crystal & symmetry & functional & remark & average electron effective mass [m0] \\
\hline
AlGa3SnAs2Se & Cm & optB86b-vdW & - & 0.03 \\
Rb$_3$Cr$_3$Se$_5$S & Cm & r2SCAN & doubtful & 0.48 \\
Mg$_4$Bi$_2$AsPO$_{12}$ & Amm2 & LDA & - & 0.79 \\
magnesium mercury zinc sulfide (Mg$_2$Hg$_3$Zn$_3$S$_8$) & P3m1 & LDA & - & 0.09 \\
Cu2CdGeSTe3 & Cm & r2SCAN & doubtful: the gap is so narrow that the bands may be inverted & 0.21 \\
cesium gold bromide (Cs$_3$Au$_2$Br) & P4/mmm & HLE16 & - & 0.57 \\
InAl3Sb2As2 & R3m & PBEsol & doubtful: the gap is so narrow that the bands may be inverted & 0.04 \\
indium gallium aluminum antimonide (InGaAlSb$_3$) & Cm & r2SCAN & - & 0.04 \\